Computed values

With PBEsol, we obtain for HfSi$_{5}$C$_{6}$ (space group R3, #146) (+3% biaxial strain in the (0001) plane) an E$_{strained}$ − E$_{unstrained}$ of 29.04 meV/atom and a direction-averaged in-plane stress σ$_{ip}$ (positive for tension) of 13.44 GPa.

With WC, we obtain for In5As4Sb (space group I-4m2) (+2.4% uniaxial strain along [001], other dimensions held) an E$_{strained}$ − E$_{unstrained}$ of 3.903 meV/atom and a uniaxial normal stress (compression negative) of 1.718 GPa.

With PBEsol, we obtain for AuSn$_{2}$ (space group Pnnm, #58) (+1.5% biaxial strain in the (010) plane) (remark: doubtful) an E$_{strained}$ − E$_{unstrained}$ of 3.969 meV/atom.

With rVV10, we obtain for In$_{2}$Ga$_{2}$SSe$_{3}$ (space group Pm, #6) (-2% biaxial strain in the (001) plane) an E$_{strained}$ − E$_{unstrained}$ of 5.948 meV/atom and a direction-averaged in-plane stress σ$_{ip}$ (positive for tension) of -1.808 GPa.

Calculations on tetragonal RbK2H2F (space group I4/mmm, No. 139) (ε_biax = +1.5% in the (001) plane) with LDA yield an E$_{strained}$ − E$_{unstrained}$ of 1.688 meV/atom and a direction-averaged in-plane stress σ$_{ip}$ (positive for tension) of 0.870 GPa.

With r2SCAN+D3(BJ), we obtain for gallium(II) sulfide (space group R-3m, #166) (+1.12% shear strain between [1-100] and [0001]) an E$_{strained}$ − E$_{unstrained}$ of 0.126 meV/atom and a τ$_{shear}$ of 0.144 GPa.

Calculations on AlIn3N2PAs (space group P1) (-2% uniaxial strain along [001]) with r2SCAN+D3(BJ)-ATM yield an E$_{strained}$ − E$_{unstrained}$ of 2.921 meV/atom and a uniaxial normal stress (compression negative) of -2.436 GPa.

Calculations on β-As2Te3 (space group R-3m) (+1.6% biaxial strain in the (0001) plane) with LDA yield an E$_{strained}$ − E$_{unstrained}$ of 3.601 meV/atom and a direction-averaged in-plane stress σ$_{ip}$ (positive for tension) of 1.357 GPa.

With PBEsol+D3, we obtain for Mg3CdO4 (space group Pmmm) (+1.5% uniaxial strain along [100]) an E$_{strained}$ − E$_{unstrained}$ of 1.723 meV/atom and a uniaxial normal stress (compression negative) of 3.600 GPa.

Calculations on SnHfSiGeO$_{7}$ (space group P1, #1) (-3.6% uniaxial strain along [001], other dimensions held) with PBEsol yield an E$_{strained}$ − E$_{unstrained}$ of 7.726 meV/atom and a uniaxial normal stress (compression negative) of -5.268 GPa.

Calculations on triclinic BeAg2GeTe3Se (space group P1, #1) (ε_biax = -1.5% in the (001) plane) with PBEsol yield an E$_{strained}$ − E$_{unstrained}$ of 2.221 meV/atom and a direction-averaged in-plane stress σ$_{ip}$ (positive for tension) of -0.914 GPa.

Calculations on rock-salt gallium nitride (space group Fm-3m, #225) (+1% uniaxial strain along [001]) with BEEF-vdW yield an E$_{strained}$ − E$_{unstrained}$ of 0.573 meV/atom and a uniaxial normal stress (compression negative) of 1.944 GPa.

Calculations on CeSnO$_{4}$ (space group P4/mmm, #123) (-1.5% biaxial strain in the (001) plane) with rev-vdW-DF2 yield an E$_{strained}$ − E$_{unstrained}$ of 7.043 meV/atom and a direction-averaged in-plane stress σ$_{ip}$ (positive for tension) of -6.017 GPa.

Calculations on Ba$_{4}$N$_{2}$HBr (space group R-3m, #166) (-1.5% biaxial strain in the (0001) plane) with PET-OMat-S (machine-learned potential) yield an E$_{strained}$ − E$_{unstrained}$ of 2.845 meV/atom and a direction-averaged in-plane stress σ$_{ip}$ (positive for tension) of -1.133 GPa.

With r2SCAN, we obtain for Cu2CdGeS2Se2 (space group Fmm2) (-1.2% biaxial strain in the (001) plane) an E$_{strained}$ − E$_{unstrained}$ of 1.581 meV/atom and a direction-averaged in-plane stress σ$_{ip}$ (positive for tension) of -1.000 GPa.

Calculations on AlNbO4 (space group Cmmm) (+3% uniaxial strain along [100], other dimensions held) with r2SCAN yield an E$_{strained}$ − E$_{unstrained}$ of 16.34 meV/atom and a uniaxial normal stress (compression negative) of 16.90 GPa.

Calculations on TlTeS (space group P1, #1) (+2.25% biaxial strain in the (001) plane, other dimensions held) with rev-vdW-DF2 yield an E$_{strained}$ − E$_{unstrained}$ of 4.002 meV/atom and a direction-averaged in-plane stress σ$_{ip}$ (positive for tension) of 0.829 GPa.

Calculations on NiB4 (space group R-3m) (-1% biaxial strain in the (0001) plane) with MACE-MPA-0 (machine-learned potential) yield an E$_{strained}$ − E$_{unstrained}$ of 1.686 meV/atom and a direction-averaged in-plane stress σ$_{ip}$ (positive for tension) of -3.665 GPa.

With WC, we obtain for BeZnS$_{2}$ (space group P-4m2, #115) (-1.5% biaxial strain in the (001) plane) an E$_{strained}$ − E$_{unstrained}$ of 3.149 meV/atom and a direction-averaged in-plane stress σ$_{ip}$ (positive for tension) of -1.954 GPa.

Calculations on bismuth dioxide (space group C2/c, #15) (+1% uniaxial strain along [001]) with PBEsol yield an E$_{strained}$ − E$_{unstrained}$ of 0.430 meV/atom and a uniaxial normal stress (compression negative) of 0.946 GPa.

With optB88-vdW, we obtain for Al$_{6}$P$_{2}$AsSb$_{3}$ (space group P3m1, #156) (+3% biaxial strain in the (11-20) plane) an E$_{strained}$ − E$_{unstrained}$ of 17.93 meV/atom and a direction-averaged in-plane stress σ$_{ip}$ (positive for tension) of 3.647 GPa.

Calculations on beta-tungsten monoboride (-1.2% uniaxial strain along [010]) with PET-OMat-S (machine-learned potential) yield an E$_{strained}$ − E$_{unstrained}$ of 1.862 meV/atom and a uniaxial normal stress (compression negative) of -4.635 GPa.

Calculations on thortveitite-type scandium pyrogermanate (-1.5% biaxial strain in the (100) plane) with MS1 yield an E$_{strained}$ − E$_{unstrained}$ of 3.420 meV/atom and a direction-averaged in-plane stress σ$_{ip}$ (positive for tension) of -2.181 GPa.

Calculations on K$_{2}$BeGeTe$_{4}$ (space group I-4, #82) (+2% biaxial strain in the (001) plane) with LDA yield an E$_{strained}$ − E$_{unstrained}$ of 3.827 meV/atom and a direction-averaged in-plane stress σ$_{ip}$ (positive for tension) of 0.999 GPa.

With PET-OMAD-S (machine-learned potential), we obtain for In$_{2}$Ga$_{2}$BAs$_{5}$ (space group I-4m2, #119) (+1.5% uniaxial strain along [110]) an E$_{strained}$ − E$_{unstrained}$ of 0.981 meV/atom and a uniaxial normal stress (compression negative) of 0.936 GPa.

With r2SCAN, we obtain for Ge$_{3}$Si (space group Pmma, #51) (+3% biaxial strain in the (010) plane, other dimensions held) an E$_{strained}$ − E$_{unstrained}$ of 23.02 meV/atom and a direction-averaged in-plane stress σ$_{ip}$ (positive for tension) of 5.213 GPa.

Calculations on Sc$_{3}$CuO$_{6}$ (space group P-1, #2) (+1.5% biaxial strain in the (010) plane) with LDA yield an E$_{strained}$ − E$_{unstrained}$ of 5.196 meV/atom and a direction-averaged in-plane stress σ$_{ip}$ (positive for tension) of 5.206 GPa.

With HSE06, we obtain for nine-layer rhombohedral barium ruthenate (-3.6% uniaxial strain along [11-20], other dimensions held) an E$_{strained}$ − E$_{unstrained}$ of 11.31 meV/atom and a uniaxial normal stress (compression negative) of -7.682 GPa.

Calculations on Sc$_{2}$HfInC (space group P4/mmm, #123) (+1.5% uniaxial strain along [110], other dimensions held) with MACE-MPA-0 (machine-learned potential) yield an E$_{strained}$ − E$_{unstrained}$ of 2.727 meV/atom and a uniaxial normal stress (compression negative) of 3.072 GPa.

Calculations on InGa$_{3}$N$_{4}$ (space group P-4m2, #115) (+1.5% uniaxial strain along [100]) with PBEsol yield an E$_{strained}$ − E$_{unstrained}$ of 1.822 meV/atom and a uniaxial normal stress (compression negative) of 3.440 GPa.

With PBEsol, we obtain for Cd$_{2}$HgZnSe$_{3}$S (space group Pmm2, #25) (+1.2% biaxial strain in the (001) plane) an E$_{strained}$ − E$_{unstrained}$ of 1.131 meV/atom and a direction-averaged in-plane stress σ$_{ip}$ (positive for tension) of 0.579 GPa.

With SCAN+rVV10, we obtain for half-Heusler lithium zinc arsenide (space group F-43m, #216) (+1% uniaxial strain along [110]) an E$_{strained}$ − E$_{unstrained}$ of 0.596 meV/atom and a uniaxial normal stress (compression negative) of 1.109 GPa.